Simulation summary

r²SCAN gives RhSi₄Y₅ [P2₁/m] a net magnetic moment μ of 0.00 μB per atom. HSE gives Be₂CaMgSe₄ [I4̄] a net magnetic moment μ of 0.00 μB per atom. r²SCAN gives TbIrGe2 [Immm] (remark: 4f moments left out) a net magnetic moment μ of 0.00 μB per atom. r²SCAN+rVV10 predicts that Ca2N [P-3m1] has a net magnetic moment μ of 0.00 μB per atom. r²SCAN+rVV10 predicts that Bi₂Cl₉Cs₃ [P3̄m1] has a net magnetic moment μ of 0.00 μB per atom. r²SCAN predicts that CN [Pnnm] has a net magnetic moment μ of 0.00 μB per atom. r²SCAN predicts that Pt₃Sc₃Ti₂ [P6₃/mcm] has a net magnetic moment μ of 0.28 μB per atom. GGA-PBE predicts that BaTe₅U₃ [Cmcm] has a net magnetic moment μ of 1.06 μB per atom. r²SCAN+U predicts that Ba4CrO5 [Cmcm] has a net magnetic moment μ of 0.00 μB per atom. r²SCAN predicts that KN₃ [P2/m] has a net magnetic moment μ of 0.00 μB per atom. GGA-PBE gives CoRh2Te4 [C2/m] a net magnetic moment μ of 0.19 μB per atom. GGA-PBE gives Hf2VO6 [P42/mnm] a net magnetic moment μ of 0.11 μB per atom. GGA-PBE gives Ba₂Cu₂SeTe₂ [R3̄m] a net magnetic moment μ of 0.00 μB per atom. r²SCAN+rVV10 gives I₂TeV₂ [P3̄m1] a net magnetic moment μ of 0.00 μB per atom. r²SCAN gives Co₄Fe₁₁Hf₈Zn [C2/m] a net magnetic moment μ of 1.04 μB per atom. GGA-PBE predicts that Ag₂Se [Im3̄m] has a net magnetic moment μ of 0.00 μB per atom.